DFT results

## rhombohedral Sn<sub>2</sub>CGe (No. 160)
PET-OMAD-S (machine-learned potential) results
lowest ω<sub>opt</sub>(Γ) (< 0 if imaginary): 31.67 cm⁻¹